DFT results

We ran revPBE on ordered KBr0.25Cl0.75 (Im-3m) and found that its hole eff. mass (directional harmonic avg.) is 1.187 m_0.

When a neutral S-on-Ta antisite in a sheet of TaS2 (36-atom cell, S-rich) is calculated with PBEsol, the E_form is 0.94 eV.